When a Lu$_\text{Ti}$ center in titanium mononitride (1 out of 16) is calculated with DFT-r2SCAN, the substitution energy is 0.6 eV.
When Sn substituting for Ge in Ag2GeS3 (Cmc21) (1 in 6) is calculated with DFT-r2SCAN, the substitution energy is -0.1 eV.
When a Pt$_\text{Pd}$ center (site 2 of 4) in HfPd$_{9}$Zn$_{2}$ (P4/mmm, #123) (1 out of 36) is calculated with DFT-PBEsol, the substitution energy is 0.0 eV.
When a N$_\text{O}$ center in uranium oxide telluride (P4/nmm, #129) (1 out of 8) is calculated with DFT-PBEsol, the substitution energy is 2.2 eV.
We ran DFT-PBEsol on an As$_\text{S}$ center (next to 3 Cr and 1 In) in CuInCr$_{4}$S$_{8}$ (F-43m, #216) (1 out of 16) and found that its substitution energy is 1.7 eV.
When a W$_\text{Sc}$ center (next to 3 C) in Sc$_{8}$C$_{3}$O (R-3m, #166) (1 out of 16) is calculated with DFT-r2SCAN, the substitution energy is 0.8 eV.
When a S$_\text{O}$ center (next to 6 Ba) in Ba$_{3}$NiO$_{4}$ (R-3c, #167) (1 out of 16) is calculated with r²SCAN+rVV10 (remark: doubtful: it includes the strain energy of another functional's geometry), the substitution energy is 2.0 eV.
We ran r²SCAN+rVV10 on Co substituting for Si in HfWSi (Pnma) (1 in 8) (remark: doubtful: it includes the strain energy of another functional's geometry) and found that its substitution energy is 2.1 eV.
We ran SOGGA on a Nb$_\text{Si}$ center in orthorhombic beryllium silicon nitride (Pna2$_{1}$, #33) (1 out of 8) and found that its substitution energy is 3.6 eV.
When a P$_\text{Te}$ center (next to 3 Pd) in HfPdTe$_{4}$ (P-3m1, #164) (1 out of 16) is calculated with r²SCAN+rVV10, the substitution energy is 0.8 eV.
We ran DFT-HSE06 on a Ga$_\text{Al}$ center (next to 6 Al, 6 Ni and 2 Pt) in PtNi$_{2}$Al$_{3}$ (Pmmm, #47) (1 out of 12) and found that its substitution energy is 0.6 eV.
We ran PET-OMat-S (machine-learned potential) on Al substituting for Sn (next to 2 Si and 2 Sn) in Sn4Ge3Si9 (Pm) (1 in 8) and found that its substitution energy is 0.0 eV.